Calculated properties

Crystal  Symmetry  Functional  min. optical phonon freq. at Γ (imag. as negative) [1/cm]
PbCaZr₂O₆  P4/mmm, No. 123  GGA-PBE  -152.9